Simulation summary

With rev-vdW-DF2, we obtain for PF3 adsorbed on Al/Co-terminated CoAl(110) a closest P(ads)–Co(surf) contact of 2.04 Å and an intra-adsorbate F–P bond length of 1.59 Å.
With vdW-DF2, we obtain for the PCl₃/CoSi₂(111) adsorption system, bare substrate with Si-Co-Si trilayer termination (molecular adsorbate, areal density 0.91 nm⁻²) (remark: at best metastable, as a reacted form is lower in r2SCAN+rVV10) a shortest bond length between an P atom of the adsorbate and an Co atom of the surface of 2.17 Å.
Calculations on PH2 adsorbed on Co/Si-terminated CoSi(100) with rev-vdW-DF2 yield a closest P(ads)–Co(surf) contact of 2.15 Å, a closest P(ads)–Si(surf) contact of 2.27 Å and an intra-adsorbate P–H bond length of 1.42 Å.